{"compound": "Nb2PS10", "space_group": "P2_12_12, No. 18", "method": "r2SCAN+rVV10", "lattice vibrational free energy at 50 K [meV atom⁻¹]": 51, "lattice vibrational free energy at 100 K [meV atom⁻¹]": 48, "lattice vibrational free energy at 200 K [meV atom⁻¹]": 35, "lattice vibrational free energy at 298 K [meV atom⁻¹]": 14, "lattice vibrational free energy at 600 K [meV atom⁻¹]": -92, "lattice vibrational free energy at 1000 K [meV atom⁻¹]": -289}
{"compound": "zircon-type LuPO4", "system": "T/K = 300", "method": "DFT-r2SCAN", "frequency at 50% cumulative lattice thermal conductivity [cm⁻¹]": 70, "frequency at 90% cumulative lattice thermal conductivity [cm⁻¹]": 160}
{"compound": "K2PdC2", "space_group": "P-3m1", "method": "DFT-r2SCAN", "clamped-ion dielectric permittivity ε(∞)": 4.95, "ionic permittivity": 5.01, "RI": 2.23, "optical anisotropy Δn": 0.971, "optical reflectivity at photon energies below Eg": 0.144, "high-frequency polarizability α∞ [Å³ per formula unit]": 16.2}
{"compound": "PdF4", "space_group": "Fdd2", "method": "DFT-r2SCAN", "palladium phonon band centre [cm⁻¹]": 262, "fluorine phonon band centre [cm⁻¹]": 337}
{"compound": "LaSe2", "space_group": "P2_1/c, No. 14", "system": "T/K = 600", "method": "r2SCAN+rVV10", "frequency at 50% cumulative lattice thermal conductivity [cm⁻¹]": 49, "frequency at 90% cumulative lattice thermal conductivity [cm⁻¹]": 122}
{"compound": "proustite (Ag3AsS3)", "system": "n-type carriers", "method": "HSE06 + SOC", "thermopower at 900 K for a doping level of 1e+18 cm⁻³ [uV/K]": -681, "thermopower at 900 K for a doping level of 1e+19 cm⁻³ [uV/K]": -483, "thermopower at 900 K for a doping level of 1e+20 cm⁻³ [uV/K]": -289, "thermopower at 900 K for a doping level of 1e+21 cm⁻³ [uV/K]": -115}
{"compound": "Nb2O3", "space_group": "C2/c", "method": "r2SCAN + SOC", "remark": "The undoped crystal's own electrons and holes change the coefficient by 10 μV/K or more up to 10²¹ per cm³ at 300 K, up to 10²¹ at 600 K and up to 10²¹ at 900 K, and the second set's often at heavier doping and lower temperature too. Those values, of which some even have their sign reversed, hang on the overlap, and on giving electrons and holes the same relaxation time. r2SCAN can close a real gap. HSE06 gives these bands no gap", "Seebeck coefficient along the maximum-conductivity direction at zero doping and T = 300 K [uV/K]": -12, "Seebeck coefficient along the maximum-conductivity direction at zero doping and T = 600 K [uV/K]": -24, "Seebeck coefficient along the maximum-conductivity direction at zero doping and T = 900 K [uV/K]": -32, "undoped Seebeck coefficient along the second-best conducting direction at 300 K [uV/K]": 45, "undoped Seebeck coefficient along the second-best conducting direction at 600 K [uV/K]": 75, "undoped Seebeck coefficient along the second-best conducting direction at 900 K [uV/K]": 93}
{"compound": "MoW3Se8", "space_group": "P-6m2, No. 187", "system": "T/K = 300", "method": "r2SCAN+rVV10", "a-axis phonon thermal conductivity κph [W m⁻¹ K⁻¹]": 54, "κL along b [W m⁻¹ K⁻¹]": 54, "κL along c [W m⁻¹ K⁻¹]": 1.4}
{"compound": "BiSe2", "space_group": "C2/m", "method": "r2SCAN + SOC", "remark": "The undoped crystal's own electrons and holes change the coefficient by 10 μV/K or more up to 10¹⁹ per cm³ at 600 K and up to 10²⁰ at 900 K, and the second set's often at heavier doping and lower temperature too. Those values, of which some even have their sign reversed, hang on the gap, and on giving electrons and holes the same relaxation time. r2SCAN usually makes a gap too narrow. HSE06 gives these bands a gap of 0.45 eV", "intrinsic σ/τ at 300 K [×10¹⁸ per Ω m s]": 0.0060, "intrinsic σ/τ at 600 K [×10¹⁸ per Ω m s]": 0.33, "intrinsic σ/τ at 900 K [×10¹⁸ per Ω m s]": 1.5}
{"compound": "Ti3SrBa2O9", "space_group": "Cmm2, No. 35", "method": "DFT-r2SCAN", "remark": "has imaginary modes; without LO-TO splitting", "highest-frequency Γ mode without LO–TO splitting [cm⁻¹]": 752}
{"compound": "Fe2BP3O12", "space_group": "P6_3/m, No. 176", "system": "T/K = 600", "method": "r2SCAN+U", "median free path of the heat carriers [nm]": 22, "median group velocity vg of the heat carriers [km s⁻¹]": 3.9, "τ_median of heat-conducting phonons [ps]": 6.2}
{"compound": "α-Al2O3", "system": "n-type carriers", "method": "PBEsol on HSE06 bands", "charge-carrier drift mobility μ at a temperature of 300 K [cm²/Vs]": 370, "weighted mobility μw at 300 K [cm²/Vs]": 90, "diffusion constant at 300 K [cm²/s]": 9.6, "momentum relaxation time at 300 K [fs]": 83, "acoustic phonon contribution to resistivity (to the nearest 5%)": 10, "transport effective mass at 300 K [mₑ]": 0.39}
{"compound": "NaBeAs", "space_group": "P63/mmc", "method": "DFT-r2SCAN", "lattice vibrational free energy at 50 K [meV atom⁻¹]": 48, "lattice vibrational free energy at 100 K [meV atom⁻¹]": 46, "lattice vibrational free energy at 200 K [meV atom⁻¹]": 31, "lattice vibrational free energy at 298 K [meV atom⁻¹]": 8, "lattice vibrational free energy at 600 K [meV atom⁻¹]": -104, "lattice vibrational free energy at 1000 K [meV atom⁻¹]": -309}
{"compound": "Cd3Te2Se", "space_group": "Cc, No. 9", "method": "r2SCAN+rVV10 and r2SCAN", "αe": 0.313, "electron polaron binding energy [meV]": 6.9, "polaron effective mass m*p (electron) [mₑ]": 0.094, "valence-band Fröhlich constant": 0.705, "binding energy of the hole polaron [meV]": 16, "average longitudinal optical (LO) phonon energy [meV]": 22}
{"compound": "NH4In(HPO3)2", "space_group": "P63mc", "system": "electrons", "method": "HSE06 + SOC", "thermopower at 300 K for a doping level of 1e+18 cm⁻³ [uV/K]": -458, "thermopower at 300 K for a doping level of 1e+19 cm⁻³ [uV/K]": -264, "thermopower at 300 K for a doping level of 1e+20 cm⁻³ [uV/K]": -105, "thermopower at 300 K for a doping level of 1e+21 cm⁻³ [uV/K]": -25}
{"compound": "InCdBr3", "space_group": "Pnma, No. 62", "method": "r2SCAN+rVV10", "remark": "without LO-TO splitting", "highest-frequency Γ mode without LO–TO splitting [cm⁻¹]": 171}